compound	system	method	remark	log10 of the uptake rate ratio, TiN(100) versus SiO2, 150 °C	log10 of the uptake rate ratio, TiN(100) versus SiO2, 250 °C
bare TiN(100) surface versus an amorphous SiO2 surface with 4.1 OH per nm²	initial uptake of isopropoxodimethylaluminium with no inhibitor, precursor gas at 10 Pa	transition-state theory on rev-vdW-DF2//r²SCAN+rVV10 (no better than guessing on published processes)	this method missed its lab check on sticking probabilities; first steps on ideal surfaces, not a film's selectivity; one patch of a glass that a learned potential made; the reference surface relaxed to a lower form; the slab has a lower form; this approach missed its lab check on selectivity; uptake on SiO2 may be too high; uptake on TiN(100) may be too high	0.0	0.0